## orthorhombic In₂Ga₂P₃Sb (Amm2), (010)-plane biaxial strain: +2%
MACE-MPA-0 (machine-learned potential) results
volume: 26 Å³ per atom